Computed values

compound, space group, system, functional, aluminum-27 nuclear quadrupole coupling eQV_zz/h [MHz], net spin within the atom's Voronoi cell [electrons]
wurtzite AlN, P63mc, "Li on Al's site next to interstitial H, charge 0, spin 1/2, about Cs symmetry, nucleus: Al with 4 N at 1.87 to 1.93 Å and 1 Li at 2.62 Å, 1.93 Å from the atom with the most spin", r2SCAN on HSE06 geometries, 6.93, -0.001
α-alumina, #167, "V_O–Ca_Al center, charge +2, spin 1/2, about C1 symmetry, nucleus: Al with 6 O at 1.83 to 1.97 Å, 1.89 Å from the atom with the most spin", r2SCAN on HSE06 geometries, -1.95, -0.007